| Compound | Space group | Method | Remark | Pugh's ductility index (B/G) | Speed of longitudinal sound waves [km/s] | Transverse speed of sound [km/s] | v_m [km/s] | Debye temperature θ_D [K] | Minimum phonon thermal conductivity [W m⁻¹ K⁻¹] |
|---|---|---|---|---|---|---|---|---|---|
| CrRu3Al2 | Cmmm, #65 | r2SCAN | metallic, and in good metals electrons carry most of the heat | 1.79 | 6.80 | 3.85 | 4.28 | 540 | 1.5 |